According to r2SCAN+rVV10, polar orthorhombic (Pca21) HfO2 ((111) film at -3% biaxial strain, uniform polarization reversal with the polar and spacer layers swapping roles) has a mean displacement of the anion sublattice relative to the cation sublattice of 0.610 Å and a path-averaged effective charge of an anion of -1.96 e.
At the r2SCAN+rVV10 level, polar orthorhombic (Pca21) ZrO2 with Gd on 6.25% of the cation sites and compensating vacancies on 1.56% of the O sites ((111) film at -1% biaxial strain, one quasi-random Zr30Gd2O63 cell, uniform polarization reversal with oxygen crossing the cation planes, through Pbcm) shows a mean displacement of the anion sublattice relative to the cation sublattice of 0.723 Å and a path-averaged effective charge of an anion of -2.00 e.